Relaxed structures from a DFT study of TiAl (P4/mmm); L10 structure, in biaxial tension in (110)

They can include metastable forms, forms that only their symmetry keeps from distorting, and reference structures, such as a clean host or a free molecule. Many lattices were held, and may come from another functional.

The crystal (TiAl), relaxed in r2SCAN with its biaxial tensile strain held at 0.8% and its other strains free:
{"group": "Pmmm", "cell": {"a": 2.796, "b": 2.833, "c": 4.095}, "sites": [["Al", "1h", 0.5, 0.5, 0.5], ["Ti", "1a", 0, 0, 0]]}

The crystal (TiAl), relaxed in r2SCAN with its biaxial tensile strain held at 2% and its other strains free:
{"group": "Pmmm", "cell": {"a": 2.775, "b": 2.867, "c": 4.143}, "sites": [["Al", "1h", 0.5, 0.5, 0.5], ["Ti", "1a", 0, 0, 0]]}

The crystal (TiAl), relaxed in r2SCAN with its biaxial tensile strain held at 4% and its other strains free:
{"group": "Pmmm", "cell": {"a": 2.744, "b": 2.923, "c": 4.225}, "sites": [["Al", "1h", 0.5, 0.5, 0.5], ["Ti", "1a", 0, 0, 0]]}

The crystal (TiAl), relaxed in r2SCAN with its biaxial tensile strain held at 6% and its other strains free:
{"group": "Pmmm", "cell": {"a": 2.718, "b": 2.98, "c": 4.306}, "sites": [["Al", "1h", 0.5, 0.5, 0.5], ["Ti", "1a", 0, 0, 0]]}

The crystal (TiAl), relaxed in r2SCAN with its biaxial tensile strain held at 8% and its other strains free:
{"group": "Pmmm", "cell": {"a": 2.695, "b": 3.036, "c": 4.387}, "sites": [["Al", "1h", 0.5, 0.5, 0.5], ["Ti", "1a", 0, 0, 0]]}

The crystal (TiAl), relaxed in r2SCAN with its biaxial tensile strain held at 10% and its other strains free:
{"group": "Pmmm", "cell": {"a": 2.675, "b": 3.092, "c": 4.468}, "sites": [["Al", "1h", 0.5, 0.5, 0.5], ["Ti", "1a", 0, 0, 0]]}

The crystal (TiAl), relaxed in r2SCAN with its biaxial tensile strain held at 12% and its other strains free:
{"group": "Pmmm", "cell": {"a": 2.658, "b": 3.148, "c": 4.549}, "sites": [["Al", "1h", 0.5, 0.5, 0.5], ["Ti", "1a", 0, 0, 0]]}

The crystal (TiAl), relaxed in r2SCAN with its biaxial tensile strain held at 14% and its other strains free:
{"group": "Pmmm", "cell": {"a": 2.638, "b": 3.204, "c": 4.631}, "sites": [["Al", "1h", 0.5, 0.5, 0.5], ["Ti", "1a", 0, 0, 0]]}

The crystal (TiAl), relaxed in r2SCAN with its biaxial tensile strain held at 16% and its other strains free:
{"group": "Pmmm", "cell": {"a": 2.619, "b": 3.261, "c": 4.712}, "sites": [["Al", "1h", 0.5, 0.5, 0.5], ["Ti", "1a", 0, 0, 0]]}

The crystal (TiAl), relaxed in r2SCAN with its biaxial tensile strain held at 18% and its other strains free:
{"group": "Pmmm", "cell": {"a": 2.602, "b": 3.317, "c": 4.793}, "sites": [["Al", "1h", 0.5, 0.5, 0.5], ["Ti", "1a", 0, 0, 0]]}

The crystal (TiAl), relaxed in r2SCAN with its biaxial tensile strain held at 20% and its other strains free:
{"group": "Pmmm", "cell": {"a": 2.589, "b": 3.373, "c": 4.874}, "sites": [["Al", "1h", 0.5, 0.5, 0.5], ["Ti", "1a", 0, 0, 0]]}

The crystal (TiAl), relaxed in r2SCAN with its biaxial tensile strain held at 24% and its other strains free:
{"group": "Pmmm", "cell": {"a": 2.561, "b": 3.486, "c": 5.037}, "sites": [["Al", "1h", 0.5, 0.5, 0.5], ["Ti", "1a", 0, 0, 0]]}

The crystal (TiAl), relaxed in r2SCAN with its biaxial tensile strain held at 26% and its other strains free:
{"group": "Pmmm", "cell": {"a": 2.541, "b": 3.542, "c": 5.118}, "sites": [["Al", "1h", 0.5, 0.5, 0.5], ["Ti", "1a", 0, 0, 0]]}

The crystal (TiAl), relaxed in r2SCAN with its biaxial tensile strain held at 22% and its other strains free:
{"group": "Pmmm", "cell": {"a": 2.575, "b": 3.429, "c": 4.956}, "sites": [["Al", "1h", 0.5, 0.5, 0.5], ["Ti", "1a", 0, 0, 0]]}

The crystal (TiAl), relaxed in PBEsol with its biaxial tensile strain held at 0.8% and its other strains free:
{"group": "Pmmm", "cell": {"a": 2.78, "b": 2.819, "c": 4.072}, "sites": [["Al", "1h", 0.5, 0.5, 0.5], ["Ti", "1a", 0, 0, 0]]}

The crystal (TiAl), relaxed in PBEsol with its biaxial tensile strain held at 2% and its other strains free:
{"group": "Pmmm", "cell": {"a": 2.757, "b": 2.852, "c": 4.121}, "sites": [["Al", "1h", 0.5, 0.5, 0.5], ["Ti", "1a", 0, 0, 0]]}

The crystal (TiAl), relaxed in PBEsol with its biaxial tensile strain held at 4% and its other strains free:
{"group": "Pmmm", "cell": {"a": 2.725, "b": 2.908, "c": 4.202}, "sites": [["Al", "1h", 0.5, 0.5, 0.5], ["Ti", "1a", 0, 0, 0]]}

The crystal (TiAl), relaxed in PBEsol with its biaxial tensile strain held at 6% and its other strains free:
{"group": "Pmmm", "cell": {"a": 2.697, "b": 2.964, "c": 4.282}, "sites": [["Al", "1h", 0.5, 0.5, 0.5], ["Ti", "1a", 0, 0, 0]]}

The crystal (TiAl), relaxed in PBEsol with its biaxial tensile strain held at 8% and its other strains free:
{"group": "Pmmm", "cell": {"a": 2.673, "b": 3.02, "c": 4.363}, "sites": [["Al", "1h", 0.5, 0.5, 0.5], ["Ti", "1a", 0, 0, 0]]}

The crystal (TiAl), relaxed in PBEsol with its biaxial tensile strain held at 10% and its other strains free:
{"group": "Pmmm", "cell": {"a": 2.651, "b": 3.076, "c": 4.444}, "sites": [["Al", "1h", 0.5, 0.5, 0.5], ["Ti", "1a", 0, 0, 0]]}

The crystal (TiAl), relaxed in PBEsol with its biaxial tensile strain held at 12% and its other strains free:
{"group": "Pmmm", "cell": {"a": 2.63, "b": 3.132, "c": 4.525}, "sites": [["Al", "1h", 0.5, 0.5, 0.5], ["Ti", "1a", 0, 0, 0]]}

The crystal (TiAl), relaxed in PBEsol with its biaxial tensile strain held at 14% and its other strains free:
{"group": "Pmmm", "cell": {"a": 2.609, "b": 3.188, "c": 4.606}, "sites": [["Al", "1h", 0.5, 0.5, 0.5], ["Ti", "1a", 0, 0, 0]]}

The crystal (TiAl), relaxed in PBEsol with its biaxial tensile strain held at 16% and its other strains free:
{"group": "Pmmm", "cell": {"a": 2.591, "b": 3.244, "c": 4.686}, "sites": [["Al", "1h", 0.5, 0.5, 0.5], ["Ti", "1a", 0, 0, 0]]}

The crystal (TiAl), relaxed in PBEsol with its biaxial tensile strain held at 18% and its other strains free:
{"group": "Pmmm", "cell": {"a": 2.578, "b": 3.3, "c": 4.767}, "sites": [["Al", "1h", 0.5, 0.5, 0.5], ["Ti", "1a", 0, 0, 0]]}

The crystal (TiAl), relaxed in PBEsol with its biaxial tensile strain held at 20% and its other strains free:
{"group": "Pmmm", "cell": {"a": 2.561, "b": 3.356, "c": 4.848}, "sites": [["Al", "1h", 0.5, 0.5, 0.5], ["Ti", "1a", 0, 0, 0]]}

The crystal (TiAl), relaxed in PBEsol with its biaxial tensile strain held at 24% and its other strains free:
{"group": "Pmmm", "cell": {"a": 2.532, "b": 3.468, "c": 5.009}, "sites": [["Al", "1h", 0.5, 0.5, 0.5], ["Ti", "1a", 0, 0, 0]]}

The crystal (TiAl), relaxed in PBEsol with its biaxial tensile strain held at 26% and its other strains free:
{"group": "Pmmm", "cell": {"a": 2.521, "b": 3.523, "c": 5.09}, "sites": [["Al", "1h", 0.5, 0.5, 0.5], ["Ti", "1a", 0, 0, 0]]}

The crystal (TiAl), relaxed in PBEsol with its biaxial tensile strain held at 28% and its other strains free:
{"group": "Pmmm", "cell": {"a": 2.51, "b": 3.579, "c": 5.171}, "sites": [["Al", "1h", 0.5, 0.5, 0.5], ["Ti", "1a", 0, 0, 0]]}

The crystal (TiAl), relaxed in PBEsol with its biaxial tensile strain held at 22% and its other strains free:
{"group": "Pmmm", "cell": {"a": 2.547, "b": 3.412, "c": 4.929}, "sites": [["Al", "1h", 0.5, 0.5, 0.5], ["Ti", "1a", 0, 0, 0]]}

The crystal (TiAl), relaxed in RPBE with its biaxial tensile strain held at 0.8% and its other strains free:
{"group": "Pmmm", "cell": {"a": 2.829, "b": 2.868, "c": 4.137}, "sites": [["Al", "1h", 0.5, 0.5, 0.5], ["Ti", "1a", 0, 0, 0]]}

The crystal (TiAl), relaxed in RPBE with its biaxial tensile strain held at 2% and its other strains free:
{"group": "Pmmm", "cell": {"a": 2.808, "b": 2.902, "c": 4.186}, "sites": [["Al", "1h", 0.5, 0.5, 0.5], ["Ti", "1a", 0, 0, 0]]}

The crystal (TiAl), relaxed in RPBE with its biaxial tensile strain held at 4% and its other strains free:
{"group": "Pmmm", "cell": {"a": 2.777, "b": 2.959, "c": 4.268}, "sites": [["Al", "1h", 0.5, 0.5, 0.5], ["Ti", "1a", 0, 0, 0]]}

The crystal (TiAl), relaxed in RPBE with its biaxial tensile strain held at 6% and its other strains free:
{"group": "Pmmm", "cell": {"a": 2.75, "b": 3.016, "c": 4.35}, "sites": [["Al", "1h", 0.5, 0.5, 0.5], ["Ti", "1a", 0, 0, 0]]}

The crystal (TiAl), relaxed in RPBE with its biaxial tensile strain held at 8% and its other strains free:
{"group": "Pmmm", "cell": {"a": 2.728, "b": 3.073, "c": 4.433}, "sites": [["Al", "1h", 0.5, 0.5, 0.5], ["Ti", "1a", 0, 0, 0]]}

The crystal (TiAl), relaxed in RPBE with its biaxial tensile strain held at 10% and its other strains free:
{"group": "Pmmm", "cell": {"a": 2.706, "b": 3.13, "c": 4.515}, "sites": [["Al", "1h", 0.5, 0.5, 0.5], ["Ti", "1a", 0, 0, 0]]}

The crystal (TiAl), relaxed in RPBE with its biaxial tensile strain held at 12% and its other strains free:
{"group": "Pmmm", "cell": {"a": 2.687, "b": 3.187, "c": 4.597}, "sites": [["Al", "1h", 0.5, 0.5, 0.5], ["Ti", "1a", 0, 0, 0]]}

The crystal (TiAl), relaxed in RPBE with its biaxial tensile strain held at 14% and its other strains free:
{"group": "Pmmm", "cell": {"a": 2.667, "b": 3.244, "c": 4.679}, "sites": [["Al", "1h", 0.5, 0.5, 0.5], ["Ti", "1a", 0, 0, 0]]}

The crystal (TiAl), relaxed in RPBE with its biaxial tensile strain held at 16% and its other strains free:
{"group": "Pmmm", "cell": {"a": 2.648, "b": 3.3, "c": 4.761}, "sites": [["Al", "1h", 0.5, 0.5, 0.5], ["Ti", "1a", 0, 0, 0]]}

The crystal (TiAl), relaxed in RPBE with its biaxial tensile strain held at 18% and its other strains free:
{"group": "Pmmm", "cell": {"a": 2.633, "b": 3.357, "c": 4.843}, "sites": [["Al", "1h", 0.5, 0.5, 0.5], ["Ti", "1a", 0, 0, 0]]}

The crystal (TiAl), relaxed in RPBE with its biaxial tensile strain held at 20% and its other strains free:
{"group": "Pmmm", "cell": {"a": 2.617, "b": 3.414, "c": 4.925}, "sites": [["Al", "1h", 0.5, 0.5, 0.5], ["Ti", "1a", 0, 0, 0]]}

The crystal (TiAl), relaxed in RPBE with its biaxial tensile strain held at 24% and its other strains free:
{"group": "Pmmm", "cell": {"a": 2.588, "b": 3.528, "c": 5.089}, "sites": [["Al", "1h", 0.5, 0.5, 0.5], ["Ti", "1a", 0, 0, 0]]}

The crystal (TiAl), relaxed in RPBE with its biaxial tensile strain held at 26% and its other strains free:
{"group": "Pmmm", "cell": {"a": 2.573, "b": 3.585, "c": 5.171}, "sites": [["Al", "1h", 0.5, 0.5, 0.5], ["Ti", "1a", 0, 0, 0]]}

The crystal (TiAl), relaxed in RPBE with its biaxial tensile strain held at 22% and its other strains free:
{"group": "Pmmm", "cell": {"a": 2.602, "b": 3.471, "c": 5.007}, "sites": [["Al", "1h", 0.5, 0.5, 0.5], ["Ti", "1a", 0, 0, 0]]}
